Formula; Symmetry; Case; Functional; Formation enthalpy [eV]
Lu₂Co(SO₄)₂(TeO₃)₂; P1̄, #2; neutral V_O, O-rich; r²SCAN+U; 3.2
Li2GeO3; C2/m; neutral O vacancy, O-rich; r²SCANh; 5.4
Ba2Ir3O8; C2/m; neutral O vacancy, O-rich; r2SCAN meta-GGA; 3.1
Cd₂AlTaO₆; R3̄, #148; neutral V_O, O-rich; r2SCAN meta-GGA; 5.2
BaSr₃Ga₂Nb₂O₁₂; P4₂/mcm, #132; neutral V_O, O-rich; r2SCAN meta-GGA; 5.7
BaBeTe2; I-42d; neutral Be vacancy, Be-rich; r2SCAN meta-GGA; 1.1
needle-like strontium hafnium selenide; Pnma, #62; neutral V_Se, Se-rich; r2SCAN meta-GGA; 3.6
Pt₃Sc₄GeO₁₄; R3̄m, #166; neutral V_O, O-rich; r2SCAN meta-GGA; 2.5
Cs₄BeGa₃Ti₃O₁₂(AsO₄); P2₁, #4; neutral V_O, O-rich; HSE06 hybrid DFT; 2.4
Ca7Cd4Sb4Te5; P-3m1; neutral Te vacancy, Te-rich; r²SCAN+rVV10; 4.6
Co2Pt3; I4/mmm; neutral Pt vacancy, Pt-rich; r2SCAN meta-GGA; 1.7
ZnIn₃As₃Se; R3m, #160; neutral V_In, In-rich; r²SCAN+rVV10; 3.6